Computed values

Q: What does PET-OMat-S (machine-learned potential) give for a neutral Th vacancy in Rb2CaThSe4 (P2/m) (32-atom cell, from the pure elements)?
A: The formation energy is 9.79 eV.

Task: estimate the r²SCAN result for Pd2Ni (0 0 1) (C2/m, no. 12) (11.6 Å slab).
Answer: density of states within about 0.2 eV of the Fermi level 0.789 states/eV per atom, spin polarisation near the Fermi level -64.59 % and largest spin moment on one atom 1.109 μB

Q: What does HISS+SOC give for the (001) surface of ScAgTe2 (P-421m) (18.2 Å film) (remark: doubtful: it includes the strain energy of another functional's geometry)?
A: The surface energy is 0.35 J/m².

Task: estimate the r²SCAN result for a Re-for-Cr substitution (ReCr) in L12 CrPt3 (Pm-3m, no. 221) (1 of 8 replaced).
Answer: lattice constant a 3.902 Å, mean distance from the doped site to its 12 nearest neighbours 2.732 Å and change in volume per atom 0.635 %

Task: estimate the vdW-DF3-opt1 result for LaY2Ni4Zn2 (0 1 0) (C2/m, no. 12) (6.2 Å slab) (remark: doubtful: it includes the strain energy of another functional's geometry).
Answer: surface energy 1.54 J/m²

Task: estimate the r²SCAN result for a Hg-for-Zn substitution (HgZn) (site 3 of 3) in CaZn11 (I41/amd, no. 141) (1 of 22 replaced).
Answer: lattice constant a 10.59 Å, lattice constant c 6.788 Å, mean distance from the doped site to its 10 nearest neighbours 2.806 Å and change in volume per atom 2.377 %

Task: estimate the PBEsol result for Sc2Ni2BiSb (R3m, no. 160).
Answer: formation energy -0.82 eV per atom

Q: What does vdW-DF-cx give for Co2Cu5 (I4/mmm)?
A: The net magnetic moment is 0.43 μB per atom.